Calculated properties

RPBE gives a (001)-oriented surface of Au2PdNi3 in No. 12 a ΔE_ads of undissociated O2 at the RPBE level of -0.09 eV. RPBE gives a (0001)-oriented surface of Pt3Th in No. 194 a ΔE_ads of undissociated O2 at the RPBE level of -1.34 eV.